{"compound": "rhombohedral As3 B7 P2 Sb2", "space_group": "#160", "method": "GFN1-xTB (tight binding)", "average volume per atom [Å³ per atom]": 13.7}
{"compound": "trigonal Ag1 H6 Na1 Pt1", "space_group": "#149", "method": "HSE", "average volume per atom [Å³ per atom]": 11.7}
{"compound": "rhombohedral Ba1 Ra1 Se2", "space_group": "#166", "method": "vdW-DF-cx", "average volume per atom [Å³ per atom]": 37.0}
{"compound": "monoclinic Mo1 Na2 O2 Te2", "space_group": "#15", "method": "HSE", "average volume per atom [Å³ per atom]": 28.3}